Calculated properties

Within SevenNet-l3i5 (machine-learned potential), La3Mg4Tb [P4/mmm, #123] (remark: without LO-TO splitting) is found to have a highest zone-center phonon of 172 cm-1.
Within PBEsol+DMFT, LaRuSn [P4/nmm, #129] is found to have a largest lasting moment of a d shell in the paramagnet of 0.075 μB, a largest instantaneous moment of a d shell of 1.488 μB and a mass enhancement of the quasiparticles of 1.074.